## monoclinic HfO2, Tc on Hf's site, net spin 1 μB at charge -4 and 0 μB at charge -5
r²SCAN results
remark: one charge is never the lowest (negative U); an unsure charge correction; such values missed their lab check
lattice relaxation energy in charge state -4, starting from the relaxed structure of charge state -5: 0.78 eV
electron–phonon coupling strength (Huang–Rhys factor) in charge state -4, from the geometry of charge state -5: 21
effective phonon energy ħΩ in charge state -4, along the -4/-5 configuration coordinate: 28 meV
lattice relaxation energy in charge state -5, starting from the relaxed structure of charge state -4: 0.73 eV
electron–phonon coupling strength (Huang–Rhys factor) in charge state -5, from the geometry of charge state -4: 20
effective phonon energy ħΩ in charge state -5, along the -4/-5 configuration coordinate: 27 meV